Q: What does DD-PBE0 give for the O-site N dopant in a-In2O3 (at an O site originally bonded to In at 2.12 Å, In at 2.13 Å, In at 2.26 Å, In at 2.36 Å, Fermi level at the conduction band minimum, against ½N2 and ½O2) (remark: a learned potential made the glass; not checked against measurements, and a related check on crystals missed; a single hole may be bound too weakly; one site in one model)?
A: The formation energy (charge 0) is 4.89 eV.

Q: What does r2SCAN meta-GGA give for the nitrogen-on-oxygen substitutional defect in InGaZnO4 (amorphous, 270 K/ps cooling) (at an O site originally bonded to Ga at 1.88 Å, In at 2.08 Å, Zn at 2.28 Å, In at 2.36 Å, Fermi level at the conduction band minimum, against ½N2 and ½O2) (remark: a learned potential made the glass; not checked against measurements, and a related check on crystals missed; a single hole may be bound too weakly; one site in one model)?
A: The formation energy (charge 0) is 4.62 eV.

Q: What does HSE06 hybrid DFT give for N-doped amorphous Ga-Zn-O (one N_O, Ga:Zn = 1:5) (at an O site originally bonded to Zn at 1.82 Å, Zn at 2.05 Å, Zn at 2.12 Å, Zn at 2.18 Å, Fermi level at the conduction band minimum, against ½N2 and ½O2) (remark: a learned potential made the glass; not checked against measurements, and a related check on crystals missed; one site in one model)?
A: The formation energy (charge +1) is 6.05 eV and the formation energy (charge -1) is 3.46 eV.

Task: estimate the r2SCAN+rVV10//rev-vdW-DF2 result for C2H5 adsorbed on Al-terminated θ-CuAl2(001) precovered with 4.1 C2H5 per nm² (1.46 nm² cell) (remark: the same calculation in rev-vdW-DF2 missed its lab check on clean surfaces; the surface itself rearranges).
Answer: formation energy (against CH4(g) and H2(g)) 0.89 eV and change in adsorption energy from the clean surface (positive if weaker) -0.12 eV

Task: estimate the RPBE//rev-vdW-DF2 result for the Co(CH2CCH2)(CO)3/Co(0001) adsorption system (remark: the same calculation in rev-vdW-DF2 missed its lab check).
Answer: formation energy (against Co(s), CH4(g), H2O(g) and H2(g)) 10.18 eV

Task: estimate the HISS result for the molecular N2 interstitial defect in amorphous InZnO (In/Zn = 5/1) (at a site beside a void where it rests at charge 0 as an N2 molecule, with N bonded to no metal, and N bonded to In at 2.56 Å, Fermi level at the conduction band minimum, against N2 gas) (remark: a learned potential made the glass; not checked against measurements; without dispersion; one site in one model).
Answer: formation energy (charge 0) 1.13 eV

Q: What does rev-vdW-DF2 give for cyclo[CH2CH2CHCHCH2CHCHCH] adsorbed on Cu(111) (remark: this method missed its lab check)?
A: The formation energy (against CH4(g) and H2(g)) is 8.10 eV.

Q: What does r2SCAN+rVV10//rev-vdW-DF2 give for the BF/Mo(321) adsorption system (remark: the same calculation in rev-vdW-DF2 missed its lab check)?
A: The formation energy (against BH3(g), HF(g) and H2(g)) is -2.92 eV.

Task: estimate the DD-PBE0 result for the O-site N dopant in amorphous InGaZnO (In/Ga/Zn = 2/3/1) (at an O site originally bonded to Ga at 1.86 Å, Ga at 2.06 Å, In at 2.20 Å, In at 2.23 Å, Fermi level at the conduction band minimum, against ½N2 and ½O2) (remark: a learned potential made the glass; not checked against measurements, and a related check on crystals missed; a single hole may be bound too weakly; one site in one model).
Answer: formation energy (charge 0) 4.87 eV

Q: What does HSE06 (relaxed in HSE06) give for F on O's site in amorphous In-Ga-Zn oxide (In:Ga:Zn = 1:1:2) (at an O site originally bonded to In at 2.04 Å, Zn at 2.07 Å, Zn at 2.10 Å, In at 2.17 Å, Fermi level at the conduction band minimum, against ½F2 and ½O2) (remark: a learned potential made the glass; not checked against measurements; one site in one model)?
A: The formation energy (charge +1) is -0.79 eV and the formation energy (charge -1) is -0.58 eV.

Task: estimate the rev-vdW-DF2 result for adsorbed O atom on CH3C-precovered Rh(111), CH3C precoverage 6.0 × 10¹⁴ cm⁻² (1.01 nm² cell) (remark: this method missed its lab check on clean surfaces).
Answer: formation energy (against H2O(g) and H2(g)) 0.48 eV and change in adsorption energy from the clean surface (positive if weaker) 0.27 eV

Q: What does rev-vdW-DF2 give for atomic Ir adsorbed on Ir(111) precovered with 7.8 O per nm² (1.03 nm² cell) (remark: this method missed its lab check on clean surfaces)?
A: The formation energy (against Ir(s)) is 1.25 eV and the change in adsorption energy from the clean surface (positive if weaker) is -0.58 eV.

Task: estimate the rev-vdW-DF2 result for the PF2 adsorbate on the mixed molybdenum/nitrogen termination of beta-Mo2N(001) (remark: this method missed its lab check; some starts fell apart, so it may be short-lived).
Answer: formation energy (against HF(g), PH3(g) and H2(g)) -2.49 eV

Q: What does optB88-vdW//rev-vdW-DF2 give for adsorbed Ta(NH3)Br on ε-TaN(10-11) (N termination) (remark: the same calculation in rev-vdW-DF2 missed its lab check)?
A: The formation energy (against Ta(s), HBr(g), NH3(g) and H2(g)) is -2.87 eV.

Task: estimate the HSE06 hybrid DFT result for interstitial F in amorphous In-Ga-Zn oxide (In:Ga:Zn = 2:1:2) (at a site where it rests at charge -1 as a fluoride ion, with F bonded to Zn at 2.18 Å, In at 2.30 Å, In at 2.45 Å, Fermi level at the conduction band minimum, against ½F2) (remark: a learned potential made the glass; not checked against measurements; one site in one model).
Answer: formation energy (charge -1) -2.96 eV

Q: What does RPBE//rev-vdW-DF2 give for SiF3 adsorbed at the Ni-terminated (100) face of δ-Ni2Si, with axes b < a < c (remark: the same calculation in rev-vdW-DF2 missed its lab check)?
A: The formation energy (against HF(g), SiH4(g) and H2(g)) is -3.87 eV.

Task: estimate the HISS result for the O-site F dopant in amorphous InGaZnO (In/Ga/Zn = 3/1/2) (at an O site originally bonded to In at 2.10 Å, In at 2.18 Å, In at 2.21 Å, In at 2.27 Å, Fermi level at the conduction band minimum, against ½F2 and ½O2) (remark: a learned potential made the glass; not checked against measurements; one site in one model).
Answer: formation energy (charge +1) -0.89 eV

Q: What does r2SCAN+rVV10//rev-vdW-DF2 give for Al(C2H5)3I adspecies on the Al termination of Al3Ta(110) (remark: the same calculation in rev-vdW-DF2 missed its lab check)?
A: The formation energy (against Al(s), CH4(g), HI(g) and H2(g)) is 2.06 eV.

Q: What does HSE06 hybrid DFT give for interstitial oxygen in amorphous indium gallium zinc oxide (In:Ga:Zn = 2:1:3) (at a site where it rests at charge 0 as a peroxide ion, with O bonded to Zn at 1.90 Å, Zn at 2.05 Å, and O bonded to Zn at 2.08 Å, Zn at 2.12 Å, In at 2.14 Å, Fermi level at the conduction band minimum, against ½O2) (remark: a learned potential made the glass; not checked against measurements, and a related check on crystals missed; a single hole may be bound too weakly; one site in one model)?
A: The formation energy (charge -1) is 0.04 eV.

Q: What does RPBE//rev-vdW-DF2 give for the CH3O adsorbate on (021)-oriented C49 TiSi2 terminated by its Si plane (lattice constants a < c < b) (remark: the same calculation in rev-vdW-DF2 missed its lab check)?
A: The formation energy (against CH4(g), H2O(g) and H2(g)) is 0.39 eV.

Q: What does HSE06 (relaxed in HSE06) give for N-doped amorphous In-Ga-O (one N_O, In:Ga = 3:1) (at an O site originally bonded to In at 2.14 Å, In at 2.19 Å, In at 2.28 Å, Fermi level at the conduction band minimum, against ½N2 and ½O2) (remark: a learned potential made the glass; not checked against measurements, and a related check on crystals missed; one site in one model)?
A: The formation energy (charge +1) is 4.74 eV, the formation energy (charge 0) is 4.70 eV and the formation energy (charge -1) is 4.16 eV.

Q: What does rev-vdW-DF2 give for Al(CH3CH(CH2)CH3)Cp adsorbed on Al/Ni-terminated NiAl(110) (remark: this method missed its lab check)?
A: The formation energy (against Al(s), CH4(g) and H2(g)) is 7.00 eV.

Task: estimate the HISS result for interstitial fluorine in amorphous indium gallium zinc oxide (In:Ga:Zn = 5:1:3) (mean over sites, Fermi level at the conduction band minimum, against ½F2) (remark: a learned potential made the glass; not checked against measurements).
Answer: formation energy (charge -1) -3.49 eV

Task: estimate the rev-vdW-DF2 result for SiH(CH3)2 adsorbed on Ru(0001) (remark: this method missed its lab check).
Answer: formation energy (against CH4(g), SiH4(g) and H2(g)) -1.59 eV

Q: What does r2SCAN+rVV10//rev-vdW-DF2 give for the CH3C(CH3)OH/W(110) adsorption system (remark: the same calculation in rev-vdW-DF2 missed its lab check)?
A: The formation energy (against CH4(g), H2O(g) and H2(g)) is 1.61 eV.

Task: estimate the r2SCAN meta-GGA result for the C interstitial at SiO2/4H-SiC interfaces on the two polar faces (6.8 Å into the 4H-SiC from interface 1, the Si face, (0001), of 4H-SiC against SiO2, bonded to 1 C + 2 Si at charge +2, bonded to 1 C + 3 Si at charge -2, Fermi level at the VBM of 4H-SiC, against graphite) (remark: one site in one model; a lower state of another sort isn't counted; not checked against measurements).
Answer: formation energy (charge +2) 4.51 eV

Q: What does optB88-vdW//rev-vdW-DF2 give for Ti(NH3)CpCl2 adsorbed on N/Ti-terminated TiN(100) (remark: the same calculation in rev-vdW-DF2 missed its lab check; some starts fell apart, so it may be short-lived)?
A: The formation energy (against Ti(s), CH4(g), HCl(g), NH3(g) and H2(g)) is -0.35 eV.

Task: estimate the HISS result for an O vacancy near the interface of Hf0.5Zr0.5O2/SiO2 on Si(001) (2.2 Å into the amorphous SiO2 from interface 1, the upper (001) face of Si against SiO2, at a site bonded to 2 Si, Fermi level at the VBM of Si, against O2 molecules) (remark: one site in one model; not checked against measurements).
Answer: formation energy (charge 0) 5.90 eV

Task: estimate the RPBE//rev-vdW-DF2 result for TiHI3 adspecies on the Al termination of Al3Ti(110) (remark: the same calculation in rev-vdW-DF2 missed its lab check).
Answer: formation energy (against Ti(s), HI(g) and H2(g)) -4.66 eV

Task: estimate the rev-vdW-DF2 result for CH3C(C)CH3 adsorbed on Al/Co-terminated CoAl(110) (remark: this method missed its lab check).
Answer: formation energy (against CH4(g) and H2(g)) 2.72 eV

Task: estimate the r2SCAN meta-GGA result for an O vacancy near the interface of SiO2 on Si0.75Ge0.25(001) strained to Si (4.5 Å into the amorphous SiO2 from interface 2, at a site bonded to 2 Si, Fermi level at the VBM of Si0.75Ge0.25, against O2 molecules) (remark: one site in one model; not converged with the cell's size; not checked against measurements).
Answer: formation energy (charge +2) 8.63 eV

Task: estimate the HSE06 hybrid DFT result for near-interfacial oxygen vacancy in the Al2O3/Si(001) system (4.3 Å into the amorphous Al2O3 from interface 1, the upper (001) face of Si against Al2O3, at a site bonded to 3 Al, Fermi level at the VBM of Si, against O2 molecules) (remark: one site in one model; includes a wider rearrangement of the stack; not converged with the cell's size; a lower structure may be missing; not checked against measurements).
Answer: formation energy (charge +2) 3.48 eV